Calculated properties

* gaseous InF2(NH2), name: amidodifluoroindium: binary-encounter-Bethe (BEB) theory on G0W0 levels//ωB97X-D3(BJ) (remark: this method missed its lab check) peak total electron-impact ionization cross section 9.05 Å²
* gaseous CClBrI, name: bromochloroiodomethyl radical: binary-encounter-Bethe (BEB) theory on G0W0 levels//ωB97X-D3(BJ) (remark: this method missed its lab check) peak total electron-impact ionization cross section 15.0 Å²
* gaseous ZrF3(NH2), name: amidotrifluorozirconium: binary-encounter-Bethe (BEB) theory on G0W0 levels//ωB97X-D3(BJ) (remark: not checked against measurements) peak total electron-impact ionization cross section 10.1 Å², electron energy at the peak of the ionization cross section 101 eV
* gaseous PF2Br, name: bromodifluorophosphine: binary-encounter-Bethe (BEB) theory on G0W0 levels//ωB97X-D3(BJ) (remark: this method missed its lab check) peak total electron-impact ionization cross section 8.96 Å²
* gaseous GeHF, name: fluorogermylene: binary-encounter-Bethe (BEB) theory on G0W0 levels//ωB97X-D3(BJ) (remark: this method missed its lab check) peak total electron-impact ionization cross section 4.98 Å²
* gaseous InMe2(OiPr), name: isopropoxodimethylindium: binary-encounter-Bethe (BEB) theory on Hartree-Fock orbitals with an ωB97M-V threshold (remark: this method missed its lab check) peak total electron-impact ionization cross section 20.0 Å²
* gaseous SbH(NHMe)2, name: hydridobis(methylamido)antimony: binary-encounter-Bethe (BEB) theory on Hartree-Fock orbitals with an ωB97M-V threshold (remark: this method missed its lab check) peak total electron-impact ionization cross section 15.3 Å²
* gaseous OsO3F, name: fluorotrioxoosmium: binary-encounter-Bethe (BEB) theory on G0W0 levels//ωB97X-D3(BJ) (remark: not checked against measurements) peak total electron-impact ionization cross section 9.98 Å², electron energy at the peak of the ionization cross section 100 eV
* gaseous GaO, name: gallium monoxide: binary-encounter-Bethe (BEB) theory on G0W0 levels//ωB97X-D3(BJ) (remark: this method missed its lab check) peak total electron-impact ionization cross section 5.09 Å²
* gaseous Se(iPr), name: isopropylselenium: binary-encounter-Bethe (BEB) theory on G0W0 levels//ωB97X-D3(BJ) (remark: this method missed its lab check) peak total electron-impact ionization cross section 13.4 Å²
* gaseous HfMe(OMe), name: methoxo(methyl)hafnium: binary-encounter-Bethe (BEB) theory on G0W0 levels//ωB97X-D3(BJ) (remark: not checked against measurements) peak total electron-impact ionization cross section 14.4 Å², electron energy at the peak of the ionization cross section 65 eV
* gaseous MnBr2, name: manganese dibromide: binary-encounter-Bethe (BEB) theory on G0W0 levels//ωB97X-D3(BJ) (remark: not checked against measurements) peak total electron-impact ionization cross section 11.9 Å², electron energy at the peak of the ionization cross section 65 eV
* gaseous Te(vinyl), name: vinyltellurium: binary-encounter-Bethe (BEB) theory on Hartree-Fock orbitals with an ωB97M-V threshold (remark: this method missed its lab check) peak total electron-impact ionization cross section 10.1 Å²
* gaseous AlF3(C2H4), name: (ethylene)trifluoroaluminium: binary-encounter-Bethe (BEB) theory on Hartree-Fock orbitals with an ωB97M-V threshold (remark: this method missed its lab check) peak total electron-impact ionization cross section 9.17 Å²
* gaseous Ru(Me-amd)2(CO), name: carbonylbis(N,N'-dimethylacetamidinato)ruthenium: binary-encounter-Bethe (BEB) theory on G0W0 levels//ωB97X-D3(BJ) (remark: not checked against measurements) peak total electron-impact ionization cross section 43.6 Å², electron energy at the peak of the ionization cross section 74 eV
* gaseous InCl3(NMe3), name: trichloro(trimethylamine)indium: binary-encounter-Bethe (BEB) theory on G0W0 levels//ωB97X-D3(BJ) (remark: this method missed its lab check) peak total electron-impact ionization cross section 25.0 Å²
* gaseous In(O2CH), name: (formato)indium: binary-encounter-Bethe (BEB) theory on G0W0 levels//ωB97X-D3(BJ) (remark: this method missed its lab check) peak total electron-impact ionization cross section 9.61 Å²
* gaseous LaCl3(OMe2), name: trichloro(dimethyl ether)lanthanum: binary-encounter-Bethe (BEB) theory on G0W0 levels//ωB97X-D3(BJ) (remark: not checked against measurements) peak total electron-impact ionization cross section 23.5 Å², electron energy at the peak of the ionization cross section 70 eV
* gaseous TaO(OH), name: hydroxooxotantalum: binary-encounter-Bethe (BEB) theory on G0W0 levels//ωB97X-D3(BJ) (remark: not checked against measurements; spin-contaminated) peak total electron-impact ionization cross section 8.99 Å², electron energy at the peak of the ionization cross section 74 eV
* gaseous Ti(OEt)4, name: tetraethoxotitanium: binary-encounter-Bethe (BEB) theory on G0W0 levels//ωB97X-D3(BJ) (remark: not checked against measurements) peak total electron-impact ionization cross section 34.9 Å², electron energy at the peak of the ionization cross section 80 eV
* gaseous PCl2(NiPr2), name: dichloro(diisopropylamino)phosphine: binary-encounter-Bethe (BEB) theory on G0W0 levels//ωB97X-D3(BJ) (remark: this method missed its lab check) peak total electron-impact ionization cross section 30.0 Å²
* gaseous InF2Cl, name: chlorodifluoroindium: binary-encounter-Bethe (BEB) theory on Hartree-Fock orbitals with an ωB97M-V threshold (remark: this method missed its lab check) peak total electron-impact ionization cross section 7.98 Å²
* gaseous FeBr(CO)3, name: bromotricarbonyliron: binary-encounter-Bethe (BEB) theory on G0W0 levels//ωB97X-D3(BJ) (remark: not checked against measurements; a ground state's spin is unsure) peak total electron-impact ionization cross section 16.7 Å², electron energy at the peak of the ionization cross section 90 eV
* gaseous Ti(NH2)3(NMe2), name: triamido(dimethylamido)titanium: binary-encounter-Bethe (BEB) theory on G0W0 levels//ωB97X-D3(BJ) (remark: not checked against measurements) peak total electron-impact ionization cross section 22.2 Å², electron energy at the peak of the ionization cross section 74 eV